| Crystal | Space group | Method | Remark | Result |
|---|---|---|---|---|
| triclinic AgHg2AlSe2S2 | P1 | B1WC | - | computed minimum direct band gap 1.243 eV |
| rhombohedral Y2Ru3Au | R-3m | PET-OMat-S (machine-learned potential) | - | lowest zone-center optical phonon frequency (negative if imaginary) 70.38 cm⁻¹ |
| tetragonal Nb4RuCo4Ni | P4/mmm | DFT (PBEsol) | doubtful | magnetic moment 0.28 Bohr magnetons per atom |
| rhombohedral CdAl4Sb4Te | R3m | DFT (PBEsol) | - | formation energy -0.16 eV/atom |